Relaxed structures from a DFT study of CF2 adsorbed on bare rutile GeO2(110)

They can include metastable forms and reference structures, such as a clean host or a free molecule. Learned potentials proposed many of the starting structures, and made any amorphous part.

A slab (CF2Ge48O96), relaxed in r2SCAN+rVV10 with the first 72 atoms held:
147
Lattice="10.6193 0 0 3.3333 10.0826 0 0 0 29" pbc="T T F"
O 6.471 0.84 5
O 8.796 2.521 5
O 11.121 4.201 5
O 2.828 5.881 5
O 5.153 7.562 5
O 7.479 9.242 5
Ge 5.308 0 6.067
Ge 7.633 1.681 6.067
Ge 9.959 3.361 6.067
Ge 12.284 5.041 6.067
Ge 3.99 6.722 6.067
Ge 6.316 8.402 6.067
O 8.778 0.096 6.162
O 4.163 1.584 6.163
O 11.103 1.776 6.162
O 6.489 3.264 6.163
O 2.809 3.457 6.162
O 8.814 4.944 6.163
O 5.135 5.137 6.162
O 11.139 6.625 6.163
O 7.46 6.818 6.162
O 2.846 8.305 6.163
O 9.786 8.498 6.162
O 5.171 9.986 6.163
Ge 10.618 0 6.459
Ge 2.324 1.68 6.459
Ge 4.649 3.361 6.459
Ge 6.975 5.041 6.459
Ge 9.3 6.722 6.459
Ge 11.626 8.402 6.459
O 6.47 0.84 7.44
O 8.796 2.52 7.44
O 11.121 4.2 7.44
O 2.827 5.881 7.44
O 5.153 7.561 7.44
O 7.478 9.242 7.44
O 10.617 0 8.256
O 2.323 1.68 8.256
O 4.649 3.361 8.256
O 6.974 5.041 8.256
O 9.299 6.722 8.256
O 11.625 8.402 8.256
Ge 6.47 0.84 9.282
Ge 8.795 2.52 9.282
Ge 11.121 4.2 9.282
Ge 2.827 5.881 9.282
Ge 5.152 7.561 9.282
Ge 7.478 9.242 9.282
O 8.347 0.692 9.391
O 4.593 0.988 9.39
O 10.672 2.372 9.391
O 6.918 2.668 9.39
O 2.378 4.053 9.391
O 9.244 4.349 9.39
O 4.704 5.733 9.391
O 11.569 6.029 9.39
O 7.029 7.413 9.391
O 3.276 7.71 9.39
O 9.355 9.094 9.391
O 5.601 9.39 9.39
Ge 1.161 0.84 9.512
Ge 3.486 2.52 9.512
Ge 5.811 4.201 9.512
Ge 8.137 5.881 9.512
Ge 10.462 7.562 9.512
Ge 12.788 9.242 9.512
O 10.617 -0.001 10.677
O 2.323 1.68 10.677
O 4.649 3.36 10.677
O 6.974 5.041 10.677
O 9.3 6.721 10.677
O 11.625 8.402 10.677
O 6.475 0.823 11.248
O 8.831 2.508 11.249
O 2.828 5.844 11.249
O 5.167 7.552 11.248
O 11.136 4.18 11.277
O 7.491 9.225 11.255
Ge 7.641 1.678 12.389
Ge 3.989 6.712 12.39
Ge 6.326 8.389 12.422
Ge 8.649 10.068 12.422
O 4.2 1.516 12.517
O 6.533 3.208 12.476
Ge 9.982 3.366 12.474
O 8.855 4.892 12.522
Ge 12.271 5.02 12.474
O 11.175 6.569 12.522
O 2.884 8.245 12.477
O 5.223 9.929 12.517
O 8.741 0.134 12.557
Ge 2.335 1.663 12.629
O 11.083 1.805 12.58
Ge 4.67 3.348 12.606
O 2.788 3.485 12.58
Ge 6.988 5.026 12.644
O 5.11 5.184 12.557
O 7.432 6.86 12.566
Ge 11.634 8.384 12.644
O 9.754 8.537 12.566
Ge 3.336 10.058 12.606
Ge 9.312 6.703 12.655
O 8.733 2.538 13.642
O 2.83 5.946 13.642
O 6.451 0.845 13.673
O 11.114 4.21 13.749
O 5.153 7.582 13.673
O 7.474 9.247 13.683
O 4.78 3.274 14.435
O 3.371 9.93 14.435
O 2.386 1.593 14.531
O 7.03 4.986 14.496
O 9.337 6.669 14.509
O 11.66 8.332 14.496
O 10.588 2.244 15.423
Ge 8.79 2.467 15.43
O 2.526 4.092 15.423
Ge 2.88 5.87 15.43
Ge 6.464 0.812 15.471
Ge 5.181 7.558 15.471
Ge 7.492 9.223 15.479
O 8.306 0.685 15.705
Ge 1.074 0.78 15.703
Ge 3.569 2.584 15.703
Ge 11.219 4.066 15.714
O 4.723 5.77 15.705
O 4.592 0.928 15.841
O 6.967 2.569 15.811
O 9.309 4.184 15.85
O 11.706 5.916 15.85
O 7.005 7.46 15.764
O 3.355 7.633 15.811
O 9.318 9.131 15.764
O 5.658 9.372 15.841
Ge 5.866 4.194 15.863
Ge 8.203 5.803 15.872
Ge 10.516 7.474 15.872
Ge 12.777 9.188 15.863
O 2.083 2.012 16.93
O 4.656 3.358 16.888
O 6.999 5.035 16.945
O 9.337 6.669 16.943
O 11.622 8.377 16.945
O 3.331 10.074 16.888
C 1.283 3.119 17.415
F 10.94 2.599 18.186
F 2.079 3.869 18.187

A slab (CF2Ge48O96), relaxed in r2SCAN+rVV10 with the first 72 atoms held:
147
Lattice="10.6193 0 0 3.3333 10.0826 0 0 0 29" pbc="T T F"
O 6.471 0.84 5
O 8.796 2.521 5
O 11.121 4.201 5
O 2.828 5.881 5
O 5.153 7.562 5
O 7.479 9.242 5
Ge 5.308 0 6.067
Ge 7.633 1.681 6.067
Ge 9.959 3.361 6.067
Ge 12.284 5.041 6.067
Ge 3.99 6.722 6.067
Ge 6.316 8.402 6.067
O 8.778 0.096 6.162
O 4.163 1.584 6.163
O 11.103 1.776 6.162
O 6.489 3.264 6.163
O 2.809 3.457 6.162
O 8.814 4.944 6.163
O 5.135 5.137 6.162
O 11.139 6.625 6.163
O 7.46 6.818 6.162
O 2.846 8.305 6.163
O 9.786 8.498 6.162
O 5.171 9.986 6.163
Ge 10.618 0 6.459
Ge 2.324 1.68 6.459
Ge 4.649 3.361 6.459
Ge 6.975 5.041 6.459
Ge 9.3 6.722 6.459
Ge 11.626 8.402 6.459
O 6.47 0.84 7.44
O 8.796 2.52 7.44
O 11.121 4.2 7.44
O 2.827 5.881 7.44
O 5.153 7.561 7.44
O 7.478 9.242 7.44
O 10.617 0 8.256
O 2.323 1.68 8.256
O 4.649 3.361 8.256
O 6.974 5.041 8.256
O 9.299 6.722 8.256
O 11.625 8.402 8.256
Ge 6.47 0.84 9.282
Ge 8.795 2.52 9.282
Ge 11.121 4.2 9.282
Ge 2.827 5.881 9.282
Ge 5.152 7.561 9.282
Ge 7.478 9.242 9.282
O 8.347 0.692 9.391
O 4.593 0.988 9.39
O 10.672 2.372 9.391
O 6.918 2.668 9.39
O 2.378 4.053 9.391
O 9.244 4.349 9.39
O 4.704 5.733 9.391
O 11.569 6.029 9.39
O 7.029 7.413 9.391
O 3.276 7.71 9.39
O 9.355 9.094 9.391
O 5.601 9.39 9.39
Ge 1.161 0.84 9.512
Ge 3.486 2.52 9.512
Ge 5.811 4.201 9.512
Ge 8.137 5.881 9.512
Ge 10.462 7.562 9.512
Ge 12.788 9.242 9.512
O 10.617 -0.001 10.677
O 2.323 1.68 10.677
O 4.649 3.36 10.677
O 6.974 5.041 10.677
O 9.3 6.721 10.677
O 11.625 8.402 10.677
O 6.464 0.852 11.267
O 8.791 2.527 11.266
O 11.111 4.21 11.267
O 2.837 5.872 11.267
O 5.157 7.555 11.266
O 7.484 9.23 11.267
Ge 5.307 0 12.434
Ge 7.637 1.673 12.431
Ge 9.963 3.355 12.431
Ge 12.284 5.041 12.434
Ge 3.985 6.728 12.432
Ge 6.311 8.409 12.432
O 4.191 1.526 12.543
O 2.763 3.501 12.544
O 11.185 6.58 12.544
O 9.757 8.556 12.544
O 8.742 0.147 12.563
O 11.066 1.826 12.563
O 6.525 3.225 12.585
Ge 4.635 3.35 12.585
O 8.839 4.897 12.585
Ge 6.974 5.041 12.592
O 5.109 5.185 12.586
Ge 9.313 6.731 12.585
O 7.423 6.857 12.585
O 2.882 8.256 12.563
O 5.205 9.935 12.563
Ge 10.617 -0.001 12.655
Ge 2.318 1.676 12.659
Ge 11.63 8.405 12.658
O 6.464 0.855 13.708
O 8.788 2.53 13.697
O 11.109 4.211 13.708
O 2.838 5.871 13.706
O 5.159 7.552 13.698
O 7.484 9.228 13.706
O 4.591 3.317 14.437
O 9.358 6.761 14.437
O 10.617 0 14.52
O 2.31 1.67 14.529
O 11.638 8.411 14.529
O 6.975 5.04 14.661
Ge 6.464 0.841 15.516
Ge 8.793 2.524 15.493
Ge 11.122 4.206 15.516
Ge 2.829 5.875 15.514
Ge 5.157 7.555 15.497
Ge 7.484 9.237 15.515
Ge 5.664 4.097 15.646
Ge 8.282 5.988 15.65
O 8.3 0.767 15.816
O 4.617 0.939 15.812
O 10.616 2.44 15.815
O 6.941 2.681 15.843
O 2.344 4.09 15.811
O 9.225 4.331 15.844
O 4.719 5.748 15.83
O 11.608 5.991 15.811
O 7.01 7.403 15.832
O 3.333 7.64 15.815
O 9.33 9.139 15.811
O 5.649 9.313 15.815
Ge 1.144 0.825 15.894
Ge 3.422 2.472 15.915
Ge 10.528 7.607 15.915
Ge 12.806 9.253 15.894
O 4.654 3.357 16.917
O 9.302 6.717 16.918
O 10.617 0 16.979
O 2.288 1.654 17.001
O 11.66 8.427 17
O 6.897 5.142 17.695
F 8.051 3.491 18.612
C 7.279 4.536 18.645
F 6.985 4.825 19.87

A slab (CF2Ge48O96), relaxed in r2SCAN+rVV10 with the first 72 atoms held:
147
Lattice="10.6193 0 0 3.3333 10.0826 0 0 0 29" pbc="T T F"
O 6.471 0.84 5
O 8.796 2.521 5
O 11.121 4.201 5
O 2.828 5.881 5
O 5.153 7.562 5
O 7.479 9.242 5
Ge 5.308 0 6.067
Ge 7.633 1.681 6.067
Ge 9.959 3.361 6.067
Ge 12.284 5.041 6.067
Ge 3.99 6.722 6.067
Ge 6.316 8.402 6.067
O 8.778 0.096 6.162
O 4.163 1.584 6.163
O 11.103 1.776 6.162
O 6.489 3.264 6.163
O 2.809 3.457 6.162
O 8.814 4.944 6.163
O 5.135 5.137 6.162
O 11.139 6.625 6.163
O 7.46 6.818 6.162
O 2.846 8.305 6.163
O 9.786 8.498 6.162
O 5.171 9.986 6.163
Ge 10.618 0 6.459
Ge 2.324 1.68 6.459
Ge 4.649 3.361 6.459
Ge 6.975 5.041 6.459
Ge 9.3 6.722 6.459
Ge 11.626 8.402 6.459
O 6.47 0.84 7.44
O 8.796 2.52 7.44
O 11.121 4.2 7.44
O 2.827 5.881 7.44
O 5.153 7.561 7.44
O 7.478 9.242 7.44
O 10.617 0 8.256
O 2.323 1.68 8.256
O 4.649 3.361 8.256
O 6.974 5.041 8.256
O 9.299 6.722 8.256
O 11.625 8.402 8.256
Ge 6.47 0.84 9.282
Ge 8.795 2.52 9.282
Ge 11.121 4.2 9.282
Ge 2.827 5.881 9.282
Ge 5.152 7.561 9.282
Ge 7.478 9.242 9.282
O 8.347 0.692 9.391
O 4.593 0.988 9.39
O 10.672 2.372 9.391
O 6.918 2.668 9.39
O 2.378 4.053 9.391
O 9.244 4.349 9.39
O 4.704 5.733 9.391
O 11.569 6.029 9.39
O 7.029 7.413 9.391
O 3.276 7.71 9.39
O 9.355 9.094 9.391
O 5.601 9.39 9.39
Ge 1.161 0.84 9.512
Ge 3.486 2.52 9.512
Ge 5.811 4.201 9.512
Ge 8.137 5.881 9.512
Ge 10.462 7.562 9.512
Ge 12.788 9.242 9.512
O 10.617 -0.001 10.677
O 2.323 1.68 10.677
O 4.649 3.36 10.677
O 6.974 5.041 10.677
O 9.3 6.721 10.677
O 11.625 8.402 10.677
O 2.824 5.888 11.246
O 7.473 9.246 11.245
O 6.496 0.846 11.255
O 8.798 2.516 11.274
O 11.107 4.179 11.255
O 5.151 7.562 11.251
Ge 5.317 0.006 12.395
Ge 12.274 5.034 12.395
Ge 3.992 6.715 12.415
Ge 6.32 8.398 12.414
O 4.204 1.535 12.514
Ge 7.652 1.7 12.477
O 6.519 3.22 12.546
Ge 9.933 3.348 12.477
O 2.777 3.51 12.521
O 8.845 4.902 12.545
O 5.095 5.191 12.534
O 11.173 6.571 12.515
O 7.421 6.871 12.534
O 2.89 8.26 12.548
O 9.746 8.545 12.522
O 5.2 9.929 12.546
Ge -0.001 -0.001 12.639
O 8.756 0.137 12.567
Ge 2.332 1.682 12.602
O 11.07 1.81 12.564
Ge 4.649 3.361 12.644
Ge 6.975 5.04 12.65
Ge 9.298 6.72 12.643
Ge 11.621 8.394 12.603
O 6.453 0.822 13.656
O 8.795 2.519 13.746
O 11.142 4.212 13.656
O 2.824 5.89 13.668
O 5.15 7.564 13.672
O 7.471 9.246 13.666
O 2.378 1.676 14.435
O 11.612 8.348 14.439
O 4.638 3.371 14.488
O 6.96 5.06 14.489
O 9.29 6.733 14.488
O 3.349 10.06 14.561
Ge 6.467 0.825 15.447
Ge 11.135 4.194 15.447
Ge 2.827 5.886 15.464
Ge 5.154 7.559 15.463
Ge 7.472 9.242 15.463
O 8.296 0.669 15.662
Ge 1.244 0.922 15.712
O 10.708 2.409 15.654
Ge 8.798 2.516 15.741
O 6.915 2.581 15.694
O 9.328 4.323 15.696
Ge 12.677 9.189 15.716
O 4.628 0.929 15.76
O 2.357 4.108 15.752
O 4.657 5.801 15.777
O 11.612 5.975 15.76
O 6.977 7.479 15.779
O 3.306 7.692 15.782
O 9.307 9.13 15.751
O 5.608 9.356 15.769
Ge 3.528 2.546 15.868
Ge 5.837 4.174 15.857
Ge 8.15 5.845 15.858
Ge 10.42 7.525 15.866
O 2.343 1.68 16.889
O 4.663 3.379 16.943
O 6.991 5.013 16.922
O 9.273 6.71 16.944
O 11.613 8.377 16.892
O 10.608 0.059 16.983
F 8.857 2.428 17.478
C 10.631 0.358 18.276
F 12.923 9.872 18.814
